compound	symmetry	case	theory	remark	result
gas-phase dissociation Ru(dmae)2 → Ru(dmae) + dmae	-	dmae: 2-dimethylaminoethoxo	B2GP-PLYP-D3(BJ)//ωB97X-D3(BJ)	not checked against measurements; a ground state's spin is unsure; spin-contaminated	0 K bond dissociation energy 5.38 eV
the reaction CNC(CH2)NC* → CH2CNC* + CN* on Ru(0001) precovered with 7.9 CH per nm²	-	1.02 nm² cell	r2SCAN+rVV10//rev-vdW-DF2	the same calculation in rev-vdW-DF2 missed its lab check on clean surfaces' barriers; the layer has a lower arrangement that the search missed; counts from the reactant's rearranged layer	coverage-induced shift of the transition-state energy from its clean-surface value, both relative to the gas phase 0.78 eV
SiO2-capped Si0.75Ge0.25(110) pseudomorphically strained to silicon	-	Ge atom (bonded to 3 Si at 2.42 to 2.69 Å and 1 Ge at 2.48 Å; 2.0 Å from the defect's centre; 6.2 Å into the Si0.75Ge0.25 from the interface) at a Si vacancy (charge -1; spin moment 1 μB; 4.5 Å into the Si0.75Ge0.25 from the interface) in a stack	HSE06	one small model of the interface	net charge on Ge from ground-state IAO population analysis -0.05 e
Ga2O3 in the amorphous phase	-	Ga atom (bonded to 5 O; 2.19 Å from the defect) at an O vacancy (charge +2; the missing O was bonded to 3 Ga; nearest metals Ga at 1.8 Å, Ga at 2.2 Å, Ga at 2.4 Å, Ga at 2.4 Å and Ga at 3.2 Å)	r2SCAN	such values missed their lab check; a learned potential made the glass; includes a lasting rearrangement of the glass; the sign means little, as η is near 1	⁷¹Ga quadrupolar coupling constant C_Q 10.4 MHz; asymmetry parameter of the nuclear quadrupole interaction 0.93
B2 ScRu	Pm-3m	-	PBEsol + Boltzmann transport with electron-phonon scattering	the same calculation in r2SCAN missed its lab check on Hall coefficients for a constant mean free path	weak-field ordinary Hall coefficient at 295 K 0.860 ×10⁻¹⁰ m³/C; lattice-scattering-limited Hall mobility at 295 K 11 cm²/(V s)
gas-phase reaction RuH2(PF3)4 → RuH2(PF3)3 + PF3	-	-	a collision-limit estimate on PBE0-D3(BJ)	not checked against measurements	upper limit of log10 k∞ (k∞ in s⁻¹) at 200 °C -2.2; upper limit of log10 k∞ (k∞ in s⁻¹) at 300 °C 1.5; upper limit of log10 k∞ (k∞ in s⁻¹) at 400 °C 4.1
monoclinic ZrO2	-	Be-for-Zr substitution	G₀W₀@r2SCAN + r2SCAN relaxation energies	the host's gap may be too narrow; the carriers probably lie mostly on the host's atoms; not converged with the cell's size; not checked against measurements	E(2+/+) - E_VBM 1.07 eV
a-MoO3 with 4.1 OH/nm² (Mo native oxide model)	-	reaction O-H* + Hf(NMe2)4 → O-Hf(NMe2)3* + HNMe2 (Hf(NMe2)4 = tetrakis(dimethylamido)hafnium) at a full inhibitor layer of aniline (bound by aniline + OH* → C6H6N* + H2O; 2.7 per nm²), less one molecule per cell,, lateral cell area: 1.46 nm²	r2SCAN+rVV10	not checked against measurements; from a constrained structure, not a true saddle; one patch of a glass that a learned potential made; the true top may be higher	ΔE‡ relative to the separated reactants -1.43 eV; barrier height measured from the adsorbed state 0.43 eV
4H-SiC	-	Sn-for-C substitution, at the 2b Wyckoff position with 4 Si nearest neighbours, average distance 1.88 Å	r2SCAN with HSE06 band edges	a charge may not be stable; an unsure finite-size correction; the host's gap may be too narrow	E(3+/2+) - E_VBM 0.28 eV; E_CBM - E(3+/2+) 2.86 eV
W	Im-3m	free-standing 0.63 nm thick (100) film, 4 monolayers	r2SCAN	not checked against measurements; magnetic here, unlike the bulk, perhaps spuriously	excess energy with respect to bulk at 0 K 1.346 eV per atom; energy relative to bulk, normalised to the nominal surface area (T = 0 K) 4.28 J m-2
aqueous conversion of [Co(C2H3O2)(H2O)5]²⁺ (octahedral, singlet, ligand bound by 1 carboxyl O) to [Co(C2H4O2)(OH)(H2O)4]²⁺ (octahedral, quintet, ligand bound by 1 carboxyl O, protonated at carboxyl O)	-	balanced by liquid water; ligand, in any protonation state: acetate	LC-ωPBE-D3(BJ)/SMD//B3LYP-D4 with no outer waters	not checked against measurements	ΔG°(25 °C) 35.7 kJ mol⁻¹
polar orthorhombic (Pca21) ZrO2 with Ti on 6.25% of the cation sites	-	(111) film at +1% biaxial strain, one quasi-random Zr30Ti2O64 cell, uniform polarization reversal through the tetragonal structure	HSE06 on r2SCAN+rVV10 geometries	-	calculated electronic band gap (at the transition state) 4.81 eV